{"formula": "Sn5SrTe6", "sg": "#12", "case": "aluminum substituting for tin (AlSn) (site 3 of 3), sublattice concentration 1/15", "xc": "r2SCAN+rVV10", "calculated energy separation between the highest filled and lowest empty states [eV]": 0.000}